Simulation summary

Formula; Symmetry; Theory; Shear modulus (Hill average) [GPa]; Young's modulus (Hill average) [GPa]; Poisson's ratio (Hill average); Longitudinal speed of sound in a polycrystal [km/s]; Transverse speed of sound in a polycrystal [km/s]; Elastic Debye temperature [K]
CsK3Cl4; Cmmm; PET-OMAD-S (machine-learned potential); 8.67; 21.99; 0.268; 3.338; 1.880; 193.8